Calculated properties

Calculations on a neutral Ba vacancy in Ba2AgGa4Ge3 in P-4m2 (30-atom cell) with LDA yield a density of states within about 0.4 eV of the Fermi level of 0.358 states/eV per atom.